Simulation summary

amorphous In-Ga mixed oxide with a molar In-to-Ga ratio of 2:1, O atom (bonded to 1 In and 3 Ga at 1.83 to 2.42 Å), defect-free, melt-quenched sample 1; r2SCAN with semicore states (remark: such values missed their lab check; a learned potential made the glass); quadrupole coupling C_Q of ¹⁷O -3.34 MHz
amorphous form of InGaZnO4, O atom (bonded to 2 In and 1 Ga; 2.68 Å from the defect) at an O vacancy holding one H (charge +1; as H on metal; the missing O was bonded to 1 In, 1 Ga and 1 Zn; nearest metals Ga at 2.0 Å, Zn at 2.0 Å, In at 2.5 Å, Zn at 3.2 Å and In at 3.4 Å); r²SCAN (remark: such values missed their lab check; a learned potential made the glass); quadrupole coupling C_Q of ¹⁷O 4.62 MHz; field-gradient asymmetry η 0.57
amorphous 1:2:1 indium-gallium-zinc oxide, O atom (bonded to 2 In and 1 Ga; 2.99 Å from the defect) at interstitial H (charge +1; as a hydroxyl; nearest metals In at 2.7 Å, Ga at 2.9 Å, In at 2.9 Å, Ga at 3.2 Å and Ga at 3.3 Å); LAK on r2SCAN geometries (remark: such values missed their lab check; a learned potential made the glass; includes a lasting rearrangement of the glass); quadrupole coupling C_Q of ¹⁷O 4.99 MHz
amorphous Ga-Zn mixed oxide with a molar Ga-to-Zn ratio of 5:1, O atom (bonded to 2 Ga and 1 Zn; 2.84 Å from the defect) at an O vacancy (charge +2; the missing O was bonded to 3 Ga and 1 Zn; nearest metals Ga at 1.9 Å, Zn at 2.4 Å, Ga at 2.4 Å, Ga at 2.5 Å and Ga at 3.2 Å); r²SCAN (remark: such values missed their lab check; a learned potential made the glass); quadrupole coupling C_Q of ¹⁷O 5.73 MHz; field-gradient asymmetry η 0.26
amorphous form of Ga2O3, O atom (bonded to 3 Ga; 3.78 Å from the defect) at an O vacancy holding one H (charge -1; as H on metal; the missing O was bonded to 3 Ga; nearest metals Ga at 1.3 Å, Ga at 1.6 Å, Ga at 2.6 Å, Ga at 3.5 Å and Ga at 3.5 Å); HSE06 on r2SCAN geometries (remark: such values missed their lab check; a learned potential made the glass; metals trap two of the electrons, and in HSE06 such forms are almost never as stable as charge +1); quadrupole coupling C_Q of ¹⁷O 5.13 MHz
amorphous In-Ga mixed oxide with a molar In-to-Ga ratio of 3:1, O atom (neighbours Ga at 2.01 Å (which has 5 O), In at 2.18 Å (6 O), In at 2.18 Å (5 O), In at 2.19 Å (6 O); 3.07 Å from the defect) at an O vacancy (charge +2; the missing O was bonded to 3 In and 1 Ga; nearest metals Ga at 1.9 Å, In at 2.3 Å, In at 2.5 Å, In at 2.5 Å and In at 3.4 Å); HSE06 on r2SCAN geometries (remark: such values missed their lab check; a learned potential made the glass; includes a lasting rearrangement of the glass; the sign means little, as η is near 1); quadrupole coupling C_Q of ¹⁷O -1.97 MHz; field-gradient asymmetry η 0.79
amorphous In-Ga-Zn oxide (In:Ga:Zn = 1:1:2), O atom (bonded to 1 In, 1 Ga and 1 Zn at 1.89 to 2.06 Å), defect-free, quenched sample 6; r2SCAN with semicore states (remark: such values missed their lab check; a learned potential made the glass); quadrupole coupling C_Q of ¹⁷O 3.56 MHz
amorphous 1:3:6 indium-gallium-zinc oxide, O atom (bonded to 1 Ga and 2 Zn at 1.83 to 1.96 Å), defect-free, melt-quenched sample 1; r²SCAN (remark: such values missed their lab check; a learned potential made the glass); quadrupole coupling C_Q of ¹⁷O 5.63 MHz; field-gradient asymmetry η 0.30